orthorhombic AuBaGeSi2Sr (No. 69) by DFT (r2SCAN) => N(E_F) with SOC 0.18 per eV per atom